InGaAl4As6 (C222, no. 21), (001) biaxial strain, ε = +2.4% by r2SCAN+D4 -> theoretical lowest direct band-gap energy E_dir 1.485 eV
cubic perovskite lanthanum aluminate, uniaxially strained by +1.6% along [111], zero transverse strain by HSE06@PBE -> theoretical lowest direct band-gap energy E_dir 5.274 eV; vs experimental value: unstrained LaAlO3 (perovskite, R-3c): band gap 5.6 eV